Calculated properties

Task: estimate the RPBE result for a trigonal Pt<sub>2</sub>Au(01-12) slab (P-3m1).
Answer: work function 5.2 eV

Task: estimate the r²SCAN result for a rhombohedral Sr<sub>3</sub>Ga<sub>2</sub>O<sub>6</sub>(10-10) slab (R-3m) (remark: perhaps lowered by a distortion).
Answer: surface energy 1.0 J/m²